The (11-20) surface of silicon ditelluride [R3] was studied in r2SCAN+rVV10, where its surface energy equals 0.36 J/m2. Bi7RuO8(NO3)8 [P2] was studied in r2SCAN+rVV10, where its magnetic moment equals 0.10 μB per atom. Within r2SCAN, Ce3BiGe4O16 [C222] is found to have a bulk modulus of 152 GPa. InGaN2 [Pna21] was studied in HSE06, where its atomic volume equals 13.2 Å³ per atom. CsCuThTe3 [Cmcm] was studied in r2SCAN+rVV10, where its atomic volume equals 35.9 Å³ per atom. Within r2SCAN, GaSeI [I41/a] is found to have a formation energy of -0.68 eV atom⁻¹. Ca2ZnN2 [I4/mmm] was studied in r2SCAN, where its volumetric mass density equals 3.61 g/cc, its decomposition energy ΔE_d (compound minus competing phases) equals -120 meV per atom and its cohesive energy E_c equals 3.91 eV atom⁻¹. MoAg55Al8 [P4/mmm] was studied in r2SCAN, where its magnetic moment equals 0.00 μB per atom. The (101) surface of SrSbO3 [P21/c] was studied in r2SCAN (remark: perhaps lowered by a distortion), where its surface energy equals 0.32 J/m2. Within r2SCAN, the (001) surface of Nb2ReRuAu2 [P4mm] is found to have a r2SCAN-calculated energy of nondissociative adsorption of H2O of -0.32 eV. SmPd2Pb [P63/mmc] was studied in r2SCAN (remark: 4f moments left out), where its magnetic moment equals 0.00 μB per atom. The (100) surface of Zn3SnO2F6 [P2/m] was studied in r2SCAN+rVV10, where its semi-local DFT ionization potential (IP) equals 8.55 eV and its electron affinity (semilocal DFT) equals 5.54 eV. Within r2SCAN+rVV10, TlIn7P8 [R3m] is found to have a magnetic moment of 0.00 μB per atom. NbNiTe2 [Pmna] was studied in r2SCAN+rVV10, where its magnetic moment equals 0.00 μB per atom. boron trioxide [P-6] was studied in r2SCAN, where its formation energy equals -2.50 eV atom⁻¹. In the lab, B2O3 (phase not stated) shows a formation enthalpy of -1273.5 kJ/mol (298.15 K). Within r2SCAN, MgGa2N2 [P3m1] is found to have a volumetric mass density of 5.00 g/cc, a decomposition energy ΔE_d (compound minus competing phases) of 122 meV per atom and a cohesive energy E_c of 3.94 eV atom⁻¹. Within r2SCAN, the (101) surface of zinc silicon nitride [P-42c] is found to have a surface energy of 2.68 J/m2. Ti10O19 [C2/m] was studied in PBEsol, where its volumetric mass density equals 4.03 g/cc, its decomposition energy ΔE_d (compound minus competing phases) equals 7 meV per atom and its DOS at the Fermi level equals 0.22 per eV per atom. Within HSE06, Ba7AgAl17Se32 [P1] is found to have a computed E_g (with SOC) of 2.65 eV. Within the study of doping limits (r2SCAN+rVV10, against HSE06's band edges), B3AsP2 [Cmc21] is found to have an n-type doping limit below the conduction band minimum of -0.20 eV and a Fermi-level limit for hole doping, measured upward from the top of the valence band of -1.21 eV. Within r2SCAN+rVV10, the (13-1) surface of BaMg2AlSb3 [C2/m] is found to have an ionization potential of 4.12 eV. W3PtC2 [P-6m2] was studied in r2SCAN, where its formation energy equals -0.14 eV atom⁻¹. SrLuCuS3 [Cmcm] was studied in HSE06, where its computed electronic band gap equals 2.26 eV. Within r2SCAN+rVV10, the (100) surface of Mg4ON2 [Fd-3m] (remark: may be polar) is found to have a surface energy of 1.68 J/m2. Within r2SCAN+rVV10, Nb3Sb4Te3 [Im-3m] is found to have an atomic volume of 23.9 Å³ per atom. Within r2SCAN, the (001) surface of LaTiN2 [Pmmn] (slab: large) is found to have a H adsorption energy (r2SCAN) of -0.80 eV, a S adsorption energy (r2SCAN) of -2.94 eV and a r2SCAN-calculated ΔΔE_ads(H − S) of 2.14 eV. Within HSE06+D3, In(OH)S [Cmc21] is found to have a computed smallest direct gap of 1.90 eV, a computed E_g (with SOC) of 1.87 eV, a volumetric mass density of 4.88 g/cc and a decomposition energy ΔE_d (compound minus competing phases) of 58 meV per atom. Within r2SCAN, Y2ZrRu2Ag2 [I4/mmm] is found to have a shear modulus μ of 49 GPa and a modulus of elasticity in tension of 128 GPa. kesterite copper zinc silicon sulfide was studied in r2SCAN, where its formation energy equals -0.68 eV atom⁻¹. The (012) surface of ScPt2In2 [Pmmn] was studied in r2SCAN, where its work function φ equals 3.97 eV. Within HSE06, Rb3BO3 [R-3c] is found to have a computed electronic band gap of 3.23 eV. MgCd3Sb8Si2Br16 [P3m1] was studied in r2SCAN+rVV10, where its shear modulus μ equals 8 GPa and its modulus of elasticity in tension equals 21 GPa.